DFT results

Calculations on Pt5RuNi6 (space group #71) with r2SCAN meta-GGA yield an electric field gradient asymmetry η at the ruthenium nucleus of 0.03. Calculations on PtNi2Fe (space group #119) with r2SCAN meta-GGA yield an electric field gradient (EFG) Vzz at platinum nuclei of -0.93 ×10²¹ V/m² and an electric field gradient asymmetry η at the platinum nucleus of 0.00. With r2SCAN+rVV10 and r2SCAN, we obtain for Zr3HfSe8 (space group #166) an e⁻ polaron eff. mass of 0.65 m₀. Calculations on IrNi2 (space group #12) with r2SCAN + spin-orbit coupling yield an orbital magnetic moment of iridium with spins along [0.45 0 1] of 0.075 μ_B and an orbital magnetic moment of iridium with spins along [−0.26 0 1] of 0.097 μ_B. With r2SCAN meta-GGA, we obtain for Ni5Cr (space group #38) a dNN(Ni–Ni) of 2.45 angstrom and a dNN(Cr–Cr) of 2.47 angstrom. Calculations on Zn4Au2La (space group #65) with r2SCAN meta-GGA yield an absolute value of the nuclear quadrupole coupling constant of gold of 191 MHz and a frequency of the uppermost Au NQR line of 95.6 MHz. With r2SCAN with HSE06 band edges, we obtain for the Gd(Ac) defect in WAcTmO6 (space group #149) (in the growth that favours it most) a formation energy with the Fermi level at midgap of 0.86 eV. Calculations on GaAuTi (space group #216) with r2SCAN meta-GGA yield an effective mass of the hole polaron of 1.7 m₀. With r2SCAN+rVV10, we obtain for Fe2B(001)/NbAs(001) (remark: the work of separation and contact potential missed their lab checks) an interfacial work of separation of 3.42 J/m^2 and an interfacial contact potential of 0.85 eV. Calculations on VSr2O4 (space group #12) with r2SCAN+U yield an E_form of -3.01 eV/atom. With r2SCAN meta-GGA, we obtain for Sr7CaIr2O12 (space group R32) an absolute value of the nuclear quadrupole coupling constant of iridium of 566 MHz and a frequency of the uppermost Ir NQR line of 295 MHz. Calculations on melt-quenched amorphous Co74Zr19Mo7 (at.%) with r2SCAN meta-GGA (remark: a learned potential made the glass; the density missed its lab check) yield a mean coordination by solid-angle shells of 12.290 and a mean bond length by solid-angle shells of 2.659 Å. Calculations on the F(O) defect in delta-tungstia (site 2i at 0.28 0.26 0.73, in the growth that favours it most) with r2SCAN with HSE06 band edges (remark: further charges may be stable) yield a ΔEf(q = 0) with the Fermi energy at the VBM of -0.03 eV. Calculations on CuRh5Ni6 (space group #65) with r2SCAN + spin-orbit coupling yield a local orbital moment on Cu for spin quantisation along the c axis of 0.002 μ_B. Calculations on ZnIrTi (space group #63) with r2SCAN meta-GGA yield an electric field gradient (EFG) Vzz at iridium nuclei of 5.14 ×10²¹ V/m² and an electric field gradient asymmetry η at the iridium nucleus of 0.22. With r2SCAN+rVV10, we obtain for 197Au Mössbauer spectroscopy of BiAuCu (space group #164) a nuclear quadrupole splitting of Au of -0.94 mm/s, an electric field gradient (EFG) Vzz at gold nuclei of -8.83 ×10²¹ V/m² and an electric field gradient asymmetry η at the gold nucleus of 0.00.